Calculated properties

HfF4/Co(0001), clean surface, adsorbed without dissociation, 1.19/nm² / rev-vdW-DF2 / shortest bond from adsorbate Hf to surface Co 2.94 Å